DFT results

| compound | system | functional | remark | result |
|---|---|---|---|---|
| adsorbed OH on a fluorinated α-Al<sub>2</sub>O<sub>3</sub> (0001) surface carrying 15.3 bridging F atoms per nm² | molecularly adsorbed at 0.73 per nm² | r2SCAN+rVV10 | - | deformation energy of the surface 0.01 eV; distortion energy of the adsorbate, E<sub>dist</sub>,ads 0.00 eV; interaction energy between the deformed adsorbate and the deformed surface -0.16 eV; non-local van der Waals contribution to the adsorption energy -0.07 eV; change in zero-point energy upon adsorption 0.03 eV; highest harmonic vibrational frequency of the adsorbate 3706 cm-1 |
| O at the coincidence interface of Ir(111) with Ti-terminated TiN(111) | one solute atom per 1.02 nm², matched at 16:13 surface cells, rotated by 13.9°, TiN strained by 0.8% and 0.8% | r²SCAN | this method missed its lab check; an idealized interface, with no sites tried inside the TiN; the conductor would break within itself first | Rice-Wang strengthening energy per solute atom (positive = strengthening, negative = embrittling), solute remaining on the TiN surface -4.24 eV; change in Griffith work of interfacial separation due to the solute, per unit area, solute on the TiN free surface after cleavage -0.66 J m⁻² |
| a-In–Ga–Zn–O with cation ratio In:Ga:Zn = 1:4:1 | H atom (neighbours Ga at 1.57 Å (which has 3 O), Zn at 1.66 Å (4 O); nearest O at 2.24 and 2.65 Å) at an O vacancy holding one H (charge 0; as H on metal; the missing O was bonded to 1 In, 2 Ga and 1 Zn; nearest metals Ga at 1.8 Å, Zn at 2.1 Å, In at 2.3 Å, Ga at 2.5 Å and Ga at 3.5 Å) | LAK on r2SCAN geometries | not checked against measurements; a learned potential made the glass; it may ionize in a larger cell; this form is never the stable one in HSE06 | ¹H isotropic hyperfine parameter a 8.6 MHz; smallest-magnitude principal value of the ¹H hyperfine tensor 7.2 MHz; middle eigenvalue of the ¹H hyperfine matrix (ordered by magnitude) 7.3 MHz; ¹H A-tensor principal value (largest by absolute value) 11.3 MHz |
| reactant complex of the gas-phase insertion Si(CH3)3(N(CH3)2) + SiCl2 → CH3N(CH3)Si(CH3)2SiCl2CH3 | spin multiplicity 1 | ωB97M-V//ωB97X-D3(BJ) | not checked against measurements | H − H(separated reactants) at 298 K -98.2 kJ mol⁻¹ |
| CH<sub>2</sub>CC adsorbed on the Ru (0001) facet | - | rev-vdW-DF2 | - | closest C(ads)–Ru(surf) contact 2.00 Å; maximum C-C bond length within the adsorbate 1.42 Å; longest C-H bond length in the adsorbate 1.10 Å |
| hexagonal Pd<sub>2</sub>As | r2SCAN lattice parameters and atomic positions | r2SCAN + SOC + Boltzmann transport with a constant mean free path | the same calculation in r2SCAN missed its lab check | single-band carrier concentration at 295 K from the absolute value of the mean R<sub>H</sub> 18.7 ×10²² cm⁻³; Hall mobility μ<sub>H</sub> at 295 K per nanometer of mean free path 0.223 cm²/(V s) |
| vacancy-compensated Ba-doped Pca2₁ ZrO<sub>2</sub>, Ba on 3.12% of cation sites and vacancies on 1.56% of O sites | (111) film, in-plane biaxial strain +2%, a single quasi-random Zr<sub>31</sub>BaO<sub>63</sub> configuration | PBEsol | not checked against measurements | a lattice parameter 5.321 Å; b-axis lattice constant 5.094 Å; unit-cell parameter c 5.127 Å |
| an adlayer of atomic F on Mo(321) | 1.11 nm² cell | rev-vdW-DF2 | the surface itself rearranges; may be far too high, as forms that rebuild the surface were set aside | E<sub>f</sub> per adsorbate at 21.6 nm⁻² (average, referenced to F<sub>2</sub>(g)) -3.49 eV; E<sub>f</sub> per adsorbate at 23.4 nm⁻² (average, referenced to F<sub>2</sub>(g)) -3.39 eV |
| Al(CH3)3 adsorbed on Al-terminated RuAl(100) precovered with 1.2 (EtCp) per nm² | surface cell area 1.61 nm² | rev-vdW-DF2 | the search may have missed a lower arrangement of the layer | net charge of the adsorbed species by Bader analysis -0.33 e; change in work function due to adsorption 0.07 eV; highest harmonic wavenumber of the adsorbate 2998 cm-1 |
| P42/nmc Hf<sub>0.5</sub>Zr<sub>0.5</sub>O<sub>2</sub> containing 6.25 cation% Ge and non-compensating O vacancies on 3.12% of the O sublattice | 0 GPa, Hf<sub>15</sub>Zr<sub>15</sub>Ge<sub>2</sub>O<sub>62</sub> quasirandom supercell, single configuration | PBEsol | not checked against measurements; the cell is held, and may deform if free | average high-frequency dielectric constant ε<sub>∞</sub> 5.47 |
| epitaxial Zn film lattice-matched in plane to the bare ZrN(100) substrate | - | RPBE | the same calculation in r2SCAN+rVV10 missed its lab check on wetting | per-atom energy of deposited monolayer 1 relative to the unstrained bulk metal (negative if the film wets the substrate) 0.38 eV; change in surface energy on adding the first monolayer, relative to the bulk metal 0.59 J m⁻²; E<sub>b</sub>(1 ML) = (E<sub>slab</sub> + N E<sub>atom</sub> − E<sub>ML</sub>/slab)/N 0.36 eV |
| isolated slab with 8 metal-atom layers built from bulk ferroelectric Pca21 Hf<sub>0.5</sub>Zr<sub>0.5</sub>O<sub>2</sub> in the (101) orientation | polar axis c, Hf and Zr in alternate planes, at +3% biaxial strain, with 1 × (OH⁻ added on the positive face and H⁺ added on the negative face) per 39 Å² cell | one-shot HSE06 on r2SCAN+rVV10 orbitals and geometries | not checked against measurements; sensitive to the arrangement of H; the k-mesh can miss a band edge | ionization potential of the positively poled surface 7.76 eV; ionization potential of the negatively polarized surface 6.10 eV; electron affinity (EA) on the face with positive polarisation charge 3.00 eV; electron affinity E<sub>vac</sub> − E<sub>C</sub> on the side with negative bound polarization charge 1.34 eV; calculated band gap E<sub>g</sub> (counting any surface states) 4.76 eV |